{"compound": "C12H12N2Te2", "space_group": "P-1", "system": "+2.4% uniaxial strain along [001]", "method": "r2SCAN+D3(BJ)", "hole conductivity effective mass (directional harmonic mean) [m0]": 1.320}
{"compound": "KAg2PCl6", "space_group": "R3", "system": "+3% biaxial strain in the (0001) plane, other dimensions held", "method": "DFT (PBEsol)", "hole conductivity effective mass (directional harmonic mean) [m0]": 2.403, "energy relative to the unstrained structure [meV per atom]": 3.355, "avg. in-plane stress (+ = tension) [GPa]": 0.674}